{"compound": "hexagonal Ta₂Ni₃Al", "space_group": "P6₃/mmc, no. 194", "method": "DFT-r2SCAN", "density of states at the Fermi energy including spin-orbit interaction [per eV per atom]": 0.94, "E_coh with spin-orbit coupling [eV per atom]": 5.77}
{"compound": "Na2CaPaS4", "space_group": "P2/m", "method": "DFT-r2SCAN", "absolute value of the spin moment μ_S at the Pa site (SOC included) [μB]": 0.84}
{"compound": "orthorhombic KBiCd₂F₈", "space_group": "Pmmm, no. 47", "method": "r²SCAN + SOC", "hole-band spin splitting [meV]": 0.00, "k-linear spin-splitting coefficient of the valence band [eV Å]": 0.00, "conduction-electron spin splitting [meV]": 0.00, "CB spin-splitting coefficient α [eV Å]": 0.00}
{"compound": "CoPd3O6", "space_group": "Cmmm", "method": "DFT-HSE06", "maximum magnitude of the atomic-sphere moment μ(Co) [μB]": 2.67}
{"compound": "hexagonal Ti₂V₃Ru", "space_group": "P6₃/mmc, no. 194", "method": "DFT-r2SCAN", "intraband plasma frequency [eV]": 2.72, "v_F,rms [×10⁵ m/s]": 2.92, "ρλ [×10⁻¹⁶ Ω m²]": 20.9, "lowest plasma frequency ω_p [eV]": 2.03, "Drude plasma energy (maximum over directions) [eV]": 3.01, "ρ × λ (best axis) [×10⁻¹⁶ Ω m²]": 17.6}
{"compound": "orthorhombic Sc₃IrGa₅", "space_group": "Amm2, no. 38", "system": "iridium-193 Mössbauer spectra", "method": "DFT-r2SCAN", "δ_IS (Ir, rel. to Ir metal) [mm/s]": 0.03}
{"compound": "tetragonal Zr₂VPtN", "space_group": "P4/mmm, no. 123", "method": "DFT-r2SCAN", "computed fundamental gap including spin–orbit effects [eV]": 0.00}
{"compound": "monoclinic NaCO₂Br", "space_group": "C2/m, no. 12", "method": "DFT-r2SCAN", "computed smallest direct band-gap energy E_g,dir [eV]": 4.75}
{"compound": "orthorhombic Ba₄PbBr₁₀", "space_group": "Immm, no. 71", "method": "r²SCAN shifted to the HSE06 gap + SOC", "refractive index extrapolated to infinite wavelength": 1.90, "high-frequency dielectric constant": 3.61, "refractive index at 589 nm": 1.96, "static electronic birefringence": 0.001, "birefringence Δn at 589 nm": 0.001, "Abbe number V_d": 20}
{"compound": "tetragonal LiOsWO₆", "space_group": "P4₂nm, no. 102", "method": "DFT-r2SCAN", "shortest W–O bond length [Å]": 1.88, "shortest Os–O bond length [Å]": 1.92, "shortest Li–O bond length [Å]": 2.10}
{"compound": "orthorhombic BaMg₂Ir", "space_group": "Cmcm, no. 63", "method": "DFT-r2SCAN", "5p orbital population per Ba atom (occupied states)": 6.0, "occupied Ba 5p band center relative to the Fermi level [eV]": -13.75, "5d orbital population per Ir atom (occupied states)": 8.9, "occupied Ir 5d band center relative to the Fermi level [eV]": -1.96}
{"compound": "monoclinic Mg₃AgGa", "space_group": "C2/m, no. 12", "method": "DFT-r2SCAN", "width of the photon-energy range with hyperbolic dispersion [eV]": 0.00, "interband ε_2 averaged over 800–2500 nm": 67}
{"compound": "trigonal AcCoIrO₆", "space_group": "P312, no. 149", "method": "r²SCAN+U", "bulk modulus B_0 [GPa]": 147}
{"compound": "SnVS2", "space_group": "R-3m", "method": "DFT-r2SCAN", "remark": "metallic, and in good metals electrons carry most of the heat", "ratio of bulk to shear moduli (K/G)": 2.40, "longitudinal speed of sound [km/s]": 4.53, "transverse wave speed c_T [km/s]": 2.34, "mean sound speed [km/s]": 2.62, "Debye temp. [K]": 285, "lower limit of lattice thermal conductivity [W m-1 K-1]": 0.68}
{"compound": "rhombohedral Sc₃TiFe₈", "space_group": "R3m, no. 160", "method": "DFT-r2SCAN", "mean atomic volume [Å3/atom]": 14.3}
{"compound": "orthorhombic Y₅RhPd₂", "space_group": "Pbam, no. 55", "method": "DFT-r2SCAN", "resistivity–mean free path product along the worst axis [×10⁻¹⁶ Ω m²]": 36.1}
{"compound": "orthorhombic Zr₂GaAl₅", "space_group": "Pbam, no. 55", "method": "DFT-r2SCAN", "elastic stiffness constant C11 [GPa]": 203, "elastic stiffness constant C12 [GPa]": 55.3, "elastic stiffness constant C13 [GPa]": 71.8, "elastic stiffness constant C22 [GPa]": 202, "elastic stiffness constant C23 [GPa]": 72.5, "elastic stiffness constant C33 [GPa]": 191}
{"compound": "tetragonal TiRhPdSn", "space_group": "I4̄m2, no. 119", "method": "DFT-r2SCAN", "density of states at the Fermi energy including spin-orbit interaction [per eV per atom]": 0.29}
{"compound": "Ba2Ag3Zn4In", "space_group": "P-4m2", "method": "DFT-r2SCAN", "intraband plasma frequency [eV]": 3.94, "v_F,rms [×10⁵ m/s]": 4.93, "ρλ [×10⁻¹⁶ Ω m²]": 18.0, "lowest plasma frequency ω_p [eV]": 3.09, "Drude plasma energy (maximum over directions) [eV]": 4.30, "ρ × λ (best axis) [×10⁻¹⁶ Ω m²]": 14.9}
{"compound": "rhombohedral Mg₅Rh₂", "space_group": "R3̄m, no. 166", "method": "DFT-r2SCAN", "lightness in the CIE L*a*b* color space": 78, "CIELAB red-green coordinate a*": 4, "CIE b*": 5, "C*_ab": 6}
{"compound": "monoclinic AgInTeS", "space_group": "Cc, no. 9", "method": "r²SCAN+rVV10", "valence-band separation E_v1 − E_v2 [eV]": 0.13}
{"compound": "TiCr", "space_group": "P21/m", "method": "DFT-r2SCAN", "mean atomic volume [Å3/atom]": 14.9}
{"compound": "K2V3O8", "space_group": "P4bm", "method": "r²SCAN+U", "m_e* [m_e]": 11.00}
{"compound": "tetragonal SrLa₃Au₄", "space_group": "P4/mmm, no. 123", "method": "DFT-r2SCAN", "elastic stiffness constant C11 [GPa]": 93.5, "elastic stiffness constant C12 [GPa]": 52.6, "elastic stiffness constant C13 [GPa]": 48.8, "elastic stiffness constant C33 [GPa]": 98.4, "elastic stiffness constant C44 [GPa]": 20.5, "elastic stiffness constant C66 [GPa]": 22.3}